Computed values

When cobalt at an interstitial site in baddeleyite-type hafnium oxide (net spin 0 μB at charge -1 and 1 μB at charge -2) is calculated with r²SCAN (remark: a lower electronic state was found; one charge is never the lowest (negative U); one charge would lose its carrier to a band; from an extrapolated curve; such values missed their lab check), the E(q = -2, R_eq of q = -1) − E(q = -2, R_eq of q = -2) is 1.73 eV.